Computed values

Compound, Symmetry, Case, Functional, Calculated Eg^dir [eV]
In5AlP6, "Pm, #6", (010) in-plane biaxial strain of +1.5%, GGA-PBEsol, 0.655